Calculated properties

Task: estimate the r2SCAN meta-GGA result for Be4Te3Se (space group P-4m2) (at 600 K).
Answer: cubic-to-harmonic force ratio in percent at classical thermal displacements 23, percentage share of four-phonon interactions in the scattering of heat-conducting phonons 16 and coherence contribution to lattice thermal conductivity in percent 1